Simulation summary

Q: What does DFT-r2SCAN give for the V_N–H complex in trigonal N1 V2 (space group No. 162) (energetically preferred N site, 6 V in the coordination shell of H)?
A: The shortest H-V distance is 1.98 Å and the distance of H from the nearest ideal N site (a vacated one) is 0.00 Å.